First-principles data

Task: estimate the LAK on r2SCAN geometries result for an O atom (bonded to 3 In and 1 Ga at 1.85 to 2.42 Å) in amorphous In-Ga mixed oxide with a molar In-to-Ga ratio of 1:1 (defect-free, quenched sample 5) (remark: such values missed their lab check; a learned potential made the glass).
Answer: ¹⁷O quadrupole coupling C_Q (eQV_zz/h) -2.05 MHz

Q: What does LAK on r2SCAN geometries give for an O atom (bonded to 1 In, 1 Ga and 2 Zn; to 1 In, 1 Ga and 1 Zn without the defect; 2.96 Å from the defect) at an O vacancy (charge +2; the missing O was bonded to 1 In and 3 Zn; nearest metals Zn at 2.0 Å, Zn at 2.0 Å, In at 2.4 Å, Zn at 2.5 Å and Zn at 2.9 Å) in amorphous In-Ga-Zn-O (In:Ga:Zn = 1:3:6) (remark: such values missed their lab check; a learned potential made the glass; the sign means little, as η is near 1)?
A: The ¹⁷O quadrupole coupling C_Q (eQV_zz/h) is -3.11 MHz.

Task: estimate the HSE06 on r2SCAN geometries result for an O atom (of a hydroxyl; neighbours Ga at 1.88 Å (which has 5 O), Zn at 2.09 Å (5 O); H at 0.966 Å; 0.97 Å from the defect) at interstitial H (charge -1; as a hydroxyl; nearest metals Ga at 2.4 Å, Zn at 2.7 Å, Ga at 2.7 Å, Ga at 3.0 Å and Zn at 3.1 Å) in amorphous Ga-Zn mixed oxide with a molar Ga-to-Zn ratio of 2:1 (remark: such values missed their lab check; a learned potential made the glass; metals trap two of the electrons).
Answer: ¹⁷O quadrupole coupling C_Q (eQV_zz/h) -6.87 MHz and η (EFG) 0.52

Q: What does r²SCAN give for an O atom (bonded to 3 In and 1 Zn; 3.23 Å from the defect) at an O vacancy holding two H (charge +2; as one H on metal and a hydroxyl; the missing O was bonded to 4 In; nearest metals In at 2.1 Å, In at 2.3 Å, In at 2.3 Å, In at 2.7 Å and Zn at 3.7 Å) in amorphous In-Zn oxide (In:Zn = 2:1) (remark: such values missed their lab check; a learned potential made the glass)?
A: The ¹⁷O quadrupole coupling C_Q (eQV_zz/h) is 2.94 MHz and the η (EFG) is 0.79.

Task: estimate the LAK on r2SCAN geometries result for an O atom (bonded to 2 In and 1 Ga at 1.85 to 2.14 Å) (the lower in coupling of 2 such) in amorphous In-Ga oxide (In:Ga = 2:1) (defect-free, quenched sample 4) (remark: such values missed their lab check; a learned potential made the glass).
Answer: ¹⁷O quadrupole coupling C_Q (eQV_zz/h) 2.50 MHz

Task: estimate the HSE06 on r2SCAN geometries result for an O atom (bonded to 1 Ga and 2 Zn; 3.96 Å from the defect) at an O vacancy with one H 4.1 Å away (charge +1; as H on metal; the missing O was bonded to 2 Ga and 1 Zn; the metals nearest to the vacant site are Zn at 2.0 Å, Ga at 2.5 Å, Ga at 3.3 Å, In at 3.6 Å and In at 3.7 Å) in a-InGaZnO$_{4}$ (low density, 4.75 g/cc) (remark: such values missed their lab check; a learned potential made the glass; includes a lasting rearrangement of the glass).
Answer: ¹⁷O quadrupole coupling C_Q (eQV_zz/h) 5.10 MHz

Q: What does r2SCAN with semicore states give for an O atom (bonded to 3 Ga at 1.87 to 1.99 Å) in amorphous In-Ga mixed oxide with a molar In-to-Ga ratio of 1:5 (defect-free, quenched sample 5) (remark: such values missed their lab check; a learned potential made the glass)?
A: The ¹⁷O quadrupole coupling C_Q (eQV_zz/h) is 4.99 MHz.

Task: estimate the r²SCAN result for an O atom (neighbours Ga at 1.92 Å (which has 5 O), In at 2.13 Å (6 O), In at 2.20 Å (5 O); 3.28 Å from the defect) at an O vacancy holding one H (charge -1; as H on metal; the missing O was bonded to 2 In and 2 Ga; nearest metals In at 1.8 Å, Ga at 2.0 Å, In at 2.1 Å, Ga at 2.5 Å and Ga at 3.7 Å) in amorphous In-Ga mixed oxide with a molar In-to-Ga ratio of 1:2 (remark: such values missed their lab check; a learned potential made the glass; metals trap two of the electrons, and in HSE06 such forms are almost never as stable as charge +1).
Answer: ¹⁷O quadrupole coupling C_Q (eQV_zz/h) 5.12 MHz and η (EFG) 0.37

Q: What does r2SCAN with semicore states give for an O atom (bonded to 3 Ga at 1.87 to 2.03 Å) in amorphous In-Ga-Zn oxide (In:Ga:Zn = 1:4:1) (defect-free, quenched sample 8) (remark: such values missed their lab check; a learned potential made the glass)?
A: The ¹⁷O quadrupole coupling C_Q (eQV_zz/h) is 5.87 MHz.

Q: What does r²SCAN give for an O atom (bonded to 2 In and 2 Zn; 2.06 Å from the defect) at interstitial H (charge -1; as a hydroxyl; nearest metals Zn at 2.5 Å, Zn at 2.6 Å, Zn at 2.7 Å, Zn at 2.7 Å and In at 2.9 Å) in amorphous In-Zn mixed oxide with a molar In-to-Zn ratio of 1:3 (remark: such values missed their lab check; a learned potential made the glass; it may ionize in a larger cell; metals trap two of the electrons, and in HSE06 such forms are almost never as stable as charge +1; includes a lasting rearrangement of the glass)?
A: The ¹⁷O quadrupole coupling C_Q (eQV_zz/h) is -2.20 MHz and the η (EFG) is 0.66.

Task: estimate the LAK on r2SCAN geometries result for an O atom (bonded to 1 Ga and 2 Zn at 1.83 to 1.96 Å) in amorphous Ga-Zn mixed oxide with a molar Ga-to-Zn ratio of 1:1 (defect-free, quenched sample 5) (remark: such values missed their lab check; a learned potential made the glass; the sign means little, as η is near 1).
Answer: ¹⁷O quadrupole coupling C_Q (eQV_zz/h) -4.70 MHz

Task: estimate the r2SCAN with semicore states result for an O atom (bonded to 1 In, 1 Ga and 1 Zn at 1.83 to 2.25 Å) in amorphous In-Ga-Zn-O (In:Ga:Zn = 2:1:1) (defect-free, quenched sample 8) (remark: such values missed their lab check; a learned potential made the glass).
Answer: ¹⁷O quadrupole coupling C_Q (eQV_zz/h) 5.11 MHz

Task: estimate the LAK on r2SCAN geometries result for an O atom (bonded to 3 In; 2.35 Å from the defect) at interstitial H (charge -1; as a hydroxyl; nearest metals Zn at 2.4 Å, Zn at 2.4 Å, In at 2.6 Å, In at 2.7 Å and Ga at 3.1 Å) in amorphous In-Ga-Zn-O (In:Ga:Zn = 5:1:6) (remark: such values missed their lab check; a learned potential made the glass; it may ionize in a larger cell; metals trap two of the electrons, and in HSE06 such forms are almost never as stable as charge +1).
Answer: ¹⁷O quadrupole coupling C_Q (eQV_zz/h) 4.12 MHz

Q: What does HSE06 on r2SCAN geometries give for an O atom (bonded to 4 In; 2.84 Å from the defect) at interstitial H (charge -1; as a hydroxyl; nearest metals In at 2.5 Å, In at 2.6 Å, In at 2.7 Å, In at 2.8 Å and In at 2.9 Å) in In$_{2}$O$_{3}$ in the amorphous state (remark: such values missed their lab check; a learned potential made the glass; it may ionize in a larger cell; metals trap two of the electrons, and in HSE06 such forms are almost never as stable as charge +1; includes a lasting rearrangement of the glass)?
A: The ¹⁷O quadrupole coupling C_Q (eQV_zz/h) is -3.08 MHz.

Task: estimate the r²SCAN result for an O atom (neighbours Zn at 1.92 Å (which has 4 O), In at 2.05 Å (5 O), In at 2.15 Å (6 O); 3.11 Å from the defect) at an O vacancy holding two H (charge 0; as two H on metals; the missing O was bonded to 2 Ga and 1 Zn; nearest metals Ga at 1.6 Å, Ga at 2.1 Å, Zn at 2.1 Å, Ga at 3.2 Å and In at 3.5 Å) in amorphous In-Ga-Zn-O (In:Ga:Zn = 10:1:1) (remark: such values missed their lab check; a learned potential made the glass; includes a lasting rearrangement of the glass; the sign means little, as η is near 1).
Answer: ¹⁷O quadrupole coupling C_Q (eQV_zz/h) -4.70 MHz and η (EFG) 0.93

Task: estimate the HSE06 on r2SCAN geometries result for an O atom (bonded to 2 In and 2 Ga; 3.28 Å from the defect) at an O vacancy (charge 0; the missing O was bonded to 1 In and 2 Ga; nearest metals Ga at 1.6 Å, Ga at 1.8 Å, In at 2.5 Å, Ga at 3.0 Å and Zn at 3.2 Å) in amorphous In-Ga-Zn oxide (In:Ga:Zn = 1:3:2) (remark: such values missed their lab check; a learned potential made the glass).
Answer: ¹⁷O quadrupole coupling C_Q (eQV_zz/h) 3.40 MHz

Task: estimate the HSE06 on r2SCAN geometries result for an O atom (bonded to 2 Ga and 1 Zn; 3.06 Å from the defect) at an O vacancy holding one H (charge +1; as H on metal; the missing O was bonded to 2 Ga and 1 Zn; nearest metals Ga at 2.0 Å, Ga at 2.0 Å, Zn at 2.6 Å, Ga at 3.1 Å and Ga at 3.3 Å) in amorphous Ga-Zn oxide (Ga:Zn = 5:1) (remark: such values missed their lab check; a learned potential made the glass).
Answer: ¹⁷O quadrupole coupling C_Q (eQV_zz/h) 6.57 MHz

Q: What does r²SCAN give for an O atom (bonded to 2 In and 1 Ga; 2.18 Å from the defect) at interstitial H (charge -1; as a hydroxyl; nearest metals Ga at 2.5 Å, In at 2.6 Å, Zn at 2.6 Å, Zn at 3.0 Å and In at 3.1 Å) in amorphous In-Ga-Zn-O (In:Ga:Zn = 3:2:1) (remark: such values missed their lab check; a learned potential made the glass; it may ionize in a larger cell; metals trap two of the electrons, and in HSE06 such forms are almost never as stable as charge +1; includes a lasting rearrangement of the glass)?
A: The ¹⁷O quadrupole coupling C_Q (eQV_zz/h) is 4.79 MHz and the η (EFG) is 0.27.

Q: What does r²SCAN give for an O atom (bonded to 3 In and 1 Zn; 3.89 Å from the defect) at an O vacancy holding one H (charge -1; as H on metal; the missing O was bonded to 1 In, 1 Ga and 1 Zn; nearest metals Ga at 1.7 Å, In at 2.2 Å, Zn at 2.4 Å, Zn at 3.1 Å and Zn at 3.2 Å) in amorphous In-Ga-Zn oxide (In:Ga:Zn = 1:1:2) (remark: such values missed their lab check; a learned potential made the glass; it may ionize in a larger cell; metals trap two of the electrons, and in HSE06 such forms are almost never as stable as charge +1)?
A: The ¹⁷O quadrupole coupling C_Q (eQV_zz/h) is 2.69 MHz and the η (EFG) is 0.65.

Q: What does LAK on r2SCAN geometries give for an O atom (bonded to 3 In and 1 Zn at 1.90 to 2.35 Å) in amorphous In-Ga-Zn-O (In:Ga:Zn = 3:1:1) (defect-free, quenched sample 7) (remark: such values missed their lab check; a learned potential made the glass; the sign means little, as η is near 1)?
A: The ¹⁷O quadrupole coupling C_Q (eQV_zz/h) is 3.01 MHz.

Q: What does r2SCAN with semicore states give for an O atom (bonded to 4 In at 2.10 to 2.22 Å) in amorphous In-Ga-Zn oxide (In:Ga:Zn = 4:1:1) (defect-free, quenched sample 5) (remark: such values missed their lab check; a learned potential made the glass)?
A: The ¹⁷O quadrupole coupling C_Q (eQV_zz/h) is -1.81 MHz.

Task: estimate the LAK on r2SCAN geometries result for an O atom (bonded to 2 Ga and 1 Zn at 1.87 to 1.98 Å) in amorphous In-Ga-Zn oxide (In:Ga:Zn = 2:3:1) (defect-free, quenched sample 7) (remark: such values missed their lab check; a learned potential made the glass).
Answer: ¹⁷O quadrupole coupling C_Q (eQV_zz/h) 5.54 MHz

Q: What does HSE06 on r2SCAN geometries give for an O atom (bonded to 2 In, 1 Ga and 1 Zn; 2.97 Å from the defect) at an O vacancy holding one H (charge -1; as H on metal; the missing O was bonded to 2 In and 2 Zn; nearest metals In at 2.0 Å, Zn at 2.0 Å, In at 2.1 Å, Zn at 2.3 Å and Ga at 3.4 Å) in amorphous In-Ga-Zn oxide (In:Ga:Zn = 2:1:2) (remark: such values missed their lab check; a learned potential made the glass; it may ionize in a larger cell; metals trap two of the electrons, and in HSE06 such forms are almost never as stable as charge +1)?
A: The ¹⁷O quadrupole coupling C_Q (eQV_zz/h) is 1.86 MHz.

Task: estimate the HSE06 on r2SCAN geometries result for an O atom (bonded to 2 In and 2 Zn; 3.09 Å from the defect) at an O vacancy (charge +2; the missing O was bonded to 1 In and 3 Zn; nearest metals Zn at 1.9 Å, Zn at 2.1 Å, In at 2.5 Å, Zn at 2.6 Å and Zn at 3.1 Å) in amorphous In-Ga-Zn-O (In:Ga:Zn = 2:1:3) (remark: such values missed their lab check; a learned potential made the glass).
Answer: ¹⁷O quadrupole coupling C_Q (eQV_zz/h) -1.71 MHz